Calculated properties

According to r2SCAN, orthorhombic ScHf3 [Pmm2, No. 25] has an imaginary dielectric function ε2 (interband only) at 0.5 eV of 42, an imaginary dielectric function ε2 (interband only) at 0.75 eV of 37, an imaginary dielectric function ε2 (interband only) at 1 eV of 37, an imaginary dielectric function ε2 (interband only) at 1.25 eV of 27, an imaginary dielectric function ε2 (interband only) at 1.5 eV of 22 and an imaginary dielectric function ε2 (interband only) at 2 eV of 20.
According to r2SCAN, orthorhombic IrPd [Pmmn, No. 59] (remark: metallic, and in good metals electrons carry most of the heat) has a Pugh's ratio B/G of 2.24, a longitudinal speed of sound of 4.99 km/s, a transverse speed of sound of 2.64 km/s, a Debye sound velocity vD of 2.95 km/s, a TD of 360 K and a glass limit of κ_lat of 0.96 W m-1 K-1.
According to r2SCAN, LaAg2Zn3 [Cmcm] has an unscreened Drude plasma energy of 4.13 eV, a lowest principal unscreened plasma frequency of 3.99 eV, a lowest volume plasmon energy Ep of 10.38 eV, a plasmonic figure of merit −ε′/ε″ at 633 nm of 0.43, a solar-weighted absorptance of an optically thick sample of 34 % and a daylight transmission at 10 nm thickness of 26 %.
At the r2SCAN+rVV10 level, rhombohedral AgInTeSe [R3m, No. 160] shows a shear elastic modulus of 8.3 GPa, an elastic modulus (E) of 23.6 GPa, a ν of 0.42, a mass density of 5.79 g/cm^3, a modulus of hydrostatic compression of 47.4 GPa and an A^U of 2.4.
At the r2SCAN+rVV10 level, triclinic RbIn2PuBr6 [P1, No. 1] shows a V/N of 37.5 Å³/atom.
At the r2SCAN level, tetragonal Sc5Cu4Ag [P4/mmm, No. 123] shows an imaginary dielectric function ε2 (interband only) at 3 eV of 8.0 and an imaginary dielectric function ε2 (interband only) at 5 eV of 7.6.
According to r2SCAN, the 119Sn Mössbauer spectrum of monoclinic Ba2Hg3Sn [Cm, No. 8] has a Sn isomer shift relative to CaSnO3 or SnO2 of 2.16 mm/s, a Sn quadrupole splitting of 0.46 mm/s, a Vzz at the Sn nucleus of -5.30 ×10²¹ V/m² and an asymmetry parameter η of the Sn EFG tensor of 0.50.
At the r2SCAN+U+rVV10 level, trigonal CsSmMnBr6 [P312, No. 149] (remark: 4f levels left out) shows an E_above_hull of 62 meV/atom, a mass density of 3.85 g/cm^3 and a net magnetic moment excluding 4f moments of 5 μB per formula unit.
At the r2SCAN level, Ti5Rh [Cmmm] shows a V/N of 16.2 Å³/atom.
At the r2SCAN level, rhombohedral Ca2Zn17 [R-3m, No. 166] shows an imaginary dielectric function ε2 (interband only) at 0.5 eV of 160, an imaginary dielectric function ε2 (interband only) at 0.75 eV of 83, an imaginary dielectric function ε2 (interband only) at 1 eV of 41, an imaginary dielectric function ε2 (interband only) at 1.25 eV of 27, an imaginary dielectric function ε2 (interband only) at 1.5 eV of 28 and an imaginary dielectric function ε2 (interband only) at 2 eV of 30.
At the r2SCAN level, cubic Mg4B6O13 [I-43m, No. 217] shows a Pugh's ratio B/G of 1.97, a longitudinal speed of sound of 10.2 km/s, a transverse speed of sound of 5.62 km/s, a Debye sound velocity vD of 6.26 km/s, a TD of 893 K and a glass limit of κ_lat of 2.7 W m-1 K-1.
According to r2SCAN+rVV10, triclinic C7H12Cl3CuNO [P-1, No. 2] has a ΔEf of -0.38 eV/atom.